Computed values

Compound, Case, Method, Remark, Result
amorphous InGaZnO4, "Zn atom (bonded to 4 O; 3.94 Å from the defect) at interstitial H (charge -1; as H on metal; nearest metals In at 1.8 Å, Zn at 2.0 Å, In at 2.2 Å, In at 2.7 Å and Zn at 2.8 Å)", LAK on r2SCAN geometries, such values missed their lab check; a learned potential made the glass; usually not the lowest form at this charge, quadrupole coupling C_Q of ⁶⁷Zn -29.4 MHz
amorphous In-Zn oxide (In:Zn = 1:3), "Zn atom (bonded to 4 O; 2.43 Å from the defect) at an O vacancy holding two H (charge +2; as one H on metal and a hydroxyl; the missing O was bonded to 3 In and 1 Zn; nearest metals Zn at 2.1 Å, In at 2.1 Å, In at 2.2 Å, In at 2.7 Å and Zn at 2.8 Å)", LAK on r2SCAN geometries, such values missed their lab check; a learned potential made the glass, quadrupole coupling C_Q of ⁶⁷Zn 31.9 MHz
"gallium zinc oxide (amorphous, 1 Ga per 1 Zn)", "Zn atom (bonded to 5 O; 3.05 Å from the defect) at an O vacancy holding one H (charge -1; as H on metal; the missing O was bonded to 2 Ga and 2 Zn; nearest metals Zn at 1.9 Å, Ga at 2.1 Å, Ga at 2.1 Å, Zn at 2.2 Å and Zn at 3.2 Å)", HSE06 on r2SCAN geometries, "such values missed their lab check; a learned potential made the glass; metals trap two of the electrons, and in HSE06 such forms are almost never as stable as charge +1", quadrupole coupling C_Q of ⁶⁷Zn -16.5 MHz
amorphous indium gallium zinc oxide with an atomic ratio of In:Ga:Zn = 1:1:2, "Zn atom (bonded to 4 O at 1.94 to 2.05 Å), undefected host, quenched structure no. 1", r2SCAN, such values missed their lab check; a learned potential made the glass, quadrupole coupling C_Q of ⁶⁷Zn 18.0 MHz; field-gradient asymmetry η 0.18
amorphous indium gallium zinc oxide with an atomic ratio of In:Ga:Zn = 4:2:3, "Zn atom (bonded to 5 O at 1.96 to 2.10 Å), undefected host, quenched structure no. 4", HSE06 on r2SCAN geometries, such values missed their lab check; a learned potential made the glass, quadrupole coupling C_Q of ⁶⁷Zn 19.3 MHz
amorphous indium gallium zinc oxide with an atomic ratio of In:Ga:Zn = 1:1:4, "Zn atom (bonded to 4 O at 1.97 to 2.07 Å), undefected host, quenched structure no. 2", r2SCAN with semicore states, "such values missed their lab check; a learned potential made the glass; the sign means little, as η is near 1", quadrupole coupling C_Q of ⁶⁷Zn 16.9 MHz
amorphous In-Ga-Zn oxide (In:Ga:Zn = 2:2:1), "Zn atom (bonded to 4 O at 1.92 to 2.12 Å), defect-free, quenched sample 3", LAK on r2SCAN geometries, "such values missed their lab check; a learned potential made the glass; the sign means little, as η is near 1", quadrupole coupling C_Q of ⁶⁷Zn 24.0 MHz
amorphous indium gallium zinc oxide with an atomic ratio of In:Ga:Zn = 2:1:2, "Zn atom (bonded to 4 O; 3.81 Å from the defect) at an O vacancy holding one H (charge -1; as H on metal; the missing O was bonded to 2 Ga and 1 Zn; nearest metals Zn at 1.7 Å, Ga at 1.8 Å, Ga at 2.6 Å, Zn at 2.9 Å and In at 3.2 Å)", r2SCAN, "such values missed their lab check; a learned potential made the glass; it may ionize in a larger cell; metals trap two of the electrons, and in HSE06 such forms are almost never as stable as charge +1; includes a lasting rearrangement of the glass", quadrupole coupling C_Q of ⁶⁷Zn -30.9 MHz; field-gradient asymmetry η 0.61
amorphous In-Ga-Zn oxide (In:Ga:Zn = 1:3:2), "Zn atom (bonded to 4 O; to 5 O without the defect; 2.63 Å from the defect) at an O vacancy holding one H (charge +1; as H on metal; the missing O was bonded to 2 In, 1 Ga and 1 Zn; nearest metals Ga at 1.7 Å, In at 2.1 Å, In at 2.6 Å, Zn at 2.6 Å and Ga at 3.7 Å)", LAK on r2SCAN geometries, such values missed their lab check; a learned potential made the glass, quadrupole coupling C_Q of ⁶⁷Zn 26.4 MHz
amorphous In-Ga-Zn oxide (In:Ga:Zn = 5:1:3), "Zn atom (bonded to 5 O at 1.98 to 2.08 Å), defect-free, quenched sample 4", HSE06 on r2SCAN geometries, such values missed their lab check; a learned potential made the glass, quadrupole coupling C_Q of ⁶⁷Zn 21.8 MHz
amorphous indium gallium zinc oxide with an atomic ratio of In:Ga:Zn = 1:3:6, "Zn atom (bonded to 3 O at 1.86 to 2.01 Å), undefected host, quenched structure no. 1", r2SCAN with semicore states, such values missed their lab check; a learned potential made the glass, quadrupole coupling C_Q of ⁶⁷Zn 47.2 MHz
"indium zinc oxide (amorphous, 1 In per 2 Zn)", "Zn atom (bonded to 4 O; 2.47 Å from the defect) at interstitial H (charge -1; as a hydroxyl; nearest metals Zn at 2.3 Å, Zn at 2.4 Å, Zn at 2.5 Å, In at 2.8 Å and Zn at 3.0 Å)", HSE06 on r2SCAN geometries, "such values missed their lab check; a learned potential made the glass; metals trap two of the electrons, and in HSE06 such forms are almost never as stable as charge +1", quadrupole coupling C_Q of ⁶⁷Zn 38.9 MHz
amorphous indium gallium zinc oxide with an atomic ratio of In:Ga:Zn = 5:1:6, "Zn atom (bonded to 5 O at 2.02 to 2.12 Å), undefected host, quenched structure no. 3", HSE06 on r2SCAN geometries, such values missed their lab check; a learned potential made the glass, quadrupole coupling C_Q of ⁶⁷Zn 12.0 MHz
"indium zinc oxide (amorphous, 1 In per 1 Zn)", "Zn atom (bonded to 4 O at 1.95 to 2.07 Å), undefected host, quenched structure no. 2", r2SCAN with semicore states, "such values missed their lab check; a learned potential made the glass; the sign means little, as η is near 1", quadrupole coupling C_Q of ⁶⁷Zn 17.7 MHz
amorphous indium gallium zinc oxide with an atomic ratio of In:Ga:Zn = 2:1:1, "Zn atom (bonded to 4 O; 2.85 Å from the defect) at interstitial H (charge -1; as H on metal; nearest metals Zn at 1.6 Å, In at 2.0 Å, In at 2.4 Å, Zn at 2.8 Å and Ga at 3.7 Å)", r2SCAN, such values missed their lab check; a learned potential made the glass; usually not the lowest form at this charge; includes a lasting rearrangement of the glass, quadrupole coupling C_Q of ⁶⁷Zn 20.3 MHz; field-gradient asymmetry η 0.39
amorphous indium gallium zinc oxide with an atomic ratio of In:Ga:Zn = 3:1:2, "Zn atom (bonded to 4 O at 1.95 to 2.07 Å), undefected host, quenched structure no. 7", r2SCAN, such values missed their lab check; a learned potential made the glass, quadrupole coupling C_Q of ⁶⁷Zn -14.4 MHz; field-gradient asymmetry η 0.63